Ge-N scission by HCl at an oxidized Ge nitride surface (aqueous, cluster model GeF3-NHGe(OH)3), 3 additional explicit water molecules, 1 M preassociated etchant, alternative associative pathway, not the lowest path found | r2SCAN-D4/SMD//B3LYP-D4 (remark: this method missed its lab check; rough, as a constrained structure stands in for a saddle) | largest free energy barrier at 25 °C measured from the reactants or any preceding minimum: 47.1 kJ mol⁻¹
bare α-quartz SiO2(0001), closed by siloxane bridges, surface O atom (bonded to 2 Si, and to Al of the adsorbate; 0.2 Å above the adsorbate-free surface's top heavy atom) beside intact adsorbed AlCl3, coverage 0.70 per nm² | HSE06 ΔSCF on r2SCAN+rVV10 geometries (remark: its lab check passed, but had no case like this) | O 1s binding energy (referenced to the vacuum level of the adsorbate-free surface, calibrated to one measured line): 539.55 eV | O 1s core-level shift with respect to the substrate line: 1.25 eV